compound, case, functional, remark, 300 K lattice thermal conductivity k⊥c [W/(m K)], κL ∥ c at 300 K [W/(m K)]
4H-silicon carbide, "Mn atom occupying a Si lattice site, 4H, Si(k) site, charge state +1, 2 unpaired electrons, free-carrier scattering neglected, defect concentration 1 × 10²⁰ cm⁻³", r2SCAN + T-matrix and Boltzmann transport, this method missed its lab check on dopants that give free carriers; the defect's scattering is probably a little low; leaves out scattering by the defect's spin or reorientation, 249, 217